{"formula": "O DB (two Hf backbonds) + H near the a-HfO₂/ML-WS₂ interface", "case": "1.2 Å into the amorphous HfO2 from interface 1", "xc": "HISS", "remark": "one site in one model; shallow levels aren't counted; a lower structure may be missing", "stable charge state across the band gap of monolayer WS₂ [e]": 0.00}